DFT results

- barium iridium oxide (Ba3IrO5) (Immm): DFT-r2SCAN maximum magnetic moment on an individual atom 0.31 Bohr magnetons, saturation magnetisation μ_0M_s 0.00 T, energy change from FM to the most stable non-FM ordering -26 meV per magnetic atom